Simulation summary

Formula  Symmetry  Case  Method  Remark  Result  measured
ZrMnZn4  F-43m  -  HSE06 hybrid DFT  -  density of states within about 0.4 eV of the Fermi level 0.381 states/eV per atom; spin polarisation near the Fermi level -45.11 %; largest spin moment on one atom 3.787 μB  -
Ru3CoAl4  -  (100) film, about 8 Å thick ({110} on the underlying cubic axes)  HSE06 hybrid DFT  -  calculated band gap 0.0 eV  -
Ruddlesden-Popper Ba2SnO4  #139  substitutional titanium impurity at the tin site, 1 of 5 replaced  r2SCAN+D3(BJ)  -  substitution energy -4.5 eV  -
Ba2PN3  P-1  (001) surface, 6.3 Å film  HSE06 hybrid DFT  -  calculated band gap 1.0 eV  -
tetragonal CrPt2Ni  #123  substitutional manganese impurity at the chromium site, 1 of 8 replaced  r2SCAN meta-GGA  -  density of states within about 0.4 eV of the Fermi level 0.892 states/eV per atom; spin polarisation near the Fermi level 20.69 %; net spin moment of the cell 32.47 μB; largest spin moment on one atom 3.973 μB  -
tetragonal Hf2AlGe4  #115  -  SG4  -  density of states within about 0.4 eV of the Fermi level 0.270 states/eV per atom  -
monoclinic Ta2WGe3Si3 (001) surface  #5  d_slab = 6.6 Å  r2SCAN+D3(BJ)  -  density of states within about 0.2 eV of the Fermi level 0.654 states/eV per atom  -
monoclinic Ag2InSe2S  #9  substitutional cadmium impurity at the indium site, 1 of 6 replaced  DFT (PBEsol)  -  substitution energy 0.8 eV  -
cubic MgNbCo2 (110) surface  #225  d_slab = 4.2 Å  SevenNet-0 (machine-learned potential)  -  surface energy 1.5 J/m²  -
Au2Cu13  P-1  (100) surface, 10.7 Å film  AM05  doubtful: it includes the strain energy of another functional's geometry  surface energy 2.1 J/m²  -
monoclinic Sr2ScBiO6  #14  -  DFT (PBEsol)  -  lowest optical phonon at the zone centre (negative if imaginary) 83.13 cm⁻¹  -
tetragonal ordered AlP0.5As0.5 (110) surface  #122  d_slab = 9.8 Å  DFT (PBEsol)  -  ionization energy 5.5 eV  -
trigonal AuAgIn  #156  neutral gold vacancy defect (site 4 of 4), relative to the pure elements, supercell of 48 atoms  r2SCAN-L  doubtful: it includes the strain energy of another functional's geometry  formation energy 0.2 eV  -
monoclinic HfPt4In  #11  substitutional cobalt impurity at the platinum site (next to 3 Hf, 1 In and 8 Pt), 1 of 16 replaced  r2SCAN meta-GGA  -  density of states within about 0.4 eV of the Fermi level 0.337 states/eV per atom; spin polarisation near the Fermi level -17.50 %; net spin moment of the cell 1.808 μB; largest spin moment on one atom 1.826 μB  -
hexagonal NbNiSn  #194  neutral nickel vacancy defect, relative to the pure elements, supercell of 36 atoms  PET-OMat-S (machine-learned potential)  -  formation energy 0.9 eV  -
tetragonal LaPd4Sn6 (001) surface  #121  d_slab = 5.0 Å  r2SCAN meta-GGA  -  work function 4.3 eV  -
FeB  Cmcm  -  DFT (PBEsol)  -  calculated band gap 0.0 eV  FeB (Pnma): band gap 0 eV (a metal, no gap)
hexagonal MnB2  #191  substitutional nitrogen impurity at the boron site, 1 of 16 replaced  r2SCAN meta-GGA  -  density of states within about 0.4 eV of the Fermi level 0.215 states/eV per atom; net spin moment of the cell 0.001 μB; largest spin moment on one atom 3.147 μB  -
Ca2In8Sn  Cmmm  Pb substituting for In (site 3 of 3), 1 in 24  HSE06 hybrid DFT  -  substitution energy 0.1 eV  -
triclinic ordered SbTeSe0.5S0.5  #2  -  PET-OMAD-S+D3(BJ) (machine-learned potential)  doubtful  energy of mixing from SbTeSe and SbTeS in the C2/m structure 4.334 meV/atom  -
rhombohedral Ba5Sr2 (11-20) surface  #166  d_slab = 6.8 Å  r2SCAN meta-GGA  -  mean distance to the nearest neighbour 4.125 Å; distance between the film's outermost nuclei 3.559 Å; shortest distance between two atoms 3.996 Å  -
perovskite KVF3  #221  substitutional strontium impurity at the potassium site, 1 of 8 replaced  r2SCAN meta-GGA  not the ground state  net spin moment of the cell 24.93 μB; largest spin moment on one atom 2.464 μB  -
geikielite (MgTiO3)  #148  substitutional iron impurity at the titanium site, 1 of 8 replaced  PBEsol+U  doubtful: the run may have ended in a false, metastable or unconverged electronic or spin state  net spin moment of the cell 2.002 μB; largest spin moment on one atom 1.980 μB  -
tetragonal HfCuSiAs  #129  -  DFT (PBEsol)  -  volume 15 Å³ per atom  -